Formula  Symmetry  Case  Theory  Remark  Result
NbSnS2Se2  No. 164  +2.4% biaxial strain parallel to (0001)  HSE06+D3(BJ)  -  volume 21.5 A^3/atom
AgGeP  No. 160  -  r²SCAN+rVV10  -  ΔEf 0.22 eV/atom
BaAgCuAs2  No. 119  -  DFT-PBEsol  -  ΔEf -0.49 eV/atom
InGa3PSbAs2  No. 25  -  DFT-r2SCAN  -  hole effective mass (harmonic mean over directions) 0.100 m_e; maximum zone-centre vibrational frequency of the computational cell 350.9 cm-1; energy relative to the composition-weighted average of InGa3PAs3 and InGa3PSb3 in their Pmm2 forms 3.119 meV per atom
Zr6CdAg  No. 200  -  DFT-PBEsol  -  volume 20.9 A^3/atom
hexagonal tungsten silicide  No. 180  [11-20] axis strained uniaxially by -0.8%  PET-MAD-S 1.6 (machine-learned potential)  -  lowest optical phonon frequency at Γ (imaginary shown as negative) 154.1 cm-1
Ti4Pt4SnSi3  P-43m  -  DFT-PBEsol  doubtful  low-frequency dielectric constant 23.9
Mg3ZnO4  No. 156  -  DFT-PBEsol  -  lowest optical phonon frequency at Γ (imaginary shown as negative) 92.11 cm-1; directionally averaged lattice thermal conductivity κL at room temperature 38.40 W/(m K); κph(300 K) perpendicular to the c axis 47.56 W/(m K); c-axis lattice thermal conductivity at room temperature 20.07 W/(m K); directionally averaged lattice thermal conductivity at room temperature without isotope scattering 41.66 W/(m K)
RbNbSe3  No. 36  lattice parameters set to RbNbS3 values  DFT-PBEsol  -  density of states N(E) averaged over approximately EF ± 0.2 eV 0.233 states/eV per atom
WAg2  No. 71  -  EAM (force field)  -  lowest optical phonon frequency at Γ (imaginary shown as negative) 85.88 cm-1
RhZnCu4  No. 216  -  PET-MAD-S 1.6 (machine-learned potential)  -  incompressibility 142 GPa
Mg5ZrPd3Zn3  Imm2  -  DFT-HSE06  -  density of states N(E) averaged over approximately EF ± 0.4 eV 0.356 states/eV per atom
Ir7Rh2  P-31m  -  DFT-HSE06  -  ΔEf -0.02 eV/atom
Li2YScSeS3  No. 6  -  AM05  -  volume 19.4 A^3/atom
GaAl3As3Sb  No. 8  -  DFT-PBEsol  -  lowest optical phonon frequency at Γ (imaginary shown as negative) 53.60 cm-1
Hg4ZnS3Se2  No. 160  -  PET-OMAD-S (machine-learned potential)  -  volume 25.4 A^3/atom